Simulation summary

* ZrSeTe (space group #216): r2SCAN (remark: doubtful: two programs disagree under PBEsol) volume 29.9 Å³ per atom
* LuY2La3Se3S3 (space group #8): optB86b-vdW (remark: doubtful: it includes the strain energy of another functional's geometry) ΔE_mix vs. R3m LaYSeS and R3m LaLuSeS 1.105 meV atom⁻¹
* GaIn3Sb4 (space group #25): r2SCAN softest optical mode frequency at q = 0 (negative if unstable) 39.67 1/cm, directionally averaged lattice thermal conductivity κ_L at 300 K 11.67 W m⁻¹ K⁻¹, Tr(κ_L)/3 at 300 K with zero isotopic mass variance 11.74 W m⁻¹ K⁻¹
* TiHfOS (space group #186): MACE-MPA-0 (machine-learned potential) (remark: doubtful: it relaxed to a cell whose proportions differ from the given one's by over 8%) softest optical mode frequency at q = 0 (negative if unstable) 52.77 1/cm
* Y5SbAs4 (space group #71): AM05 (remark: doubtful: it includes the strain energy of another functional's geometry) formation energy per atom -1.45 eV per atom
* Zn4SSe3 (space group I-42m): PET-OMat-S (machine-learned potential) volume 22.7 Å³ per atom
* AlGa4Sb4As (space group #44): HSE06 (remark: doubtful) effective mass of electrons 0.15 m_e
* ZnRhSc2 (space group #225): BLYP N(E) within ~0.2 eV of E_F 0.636 states/eV per atom, average Fermi velocity 5.074 10⁵ m/s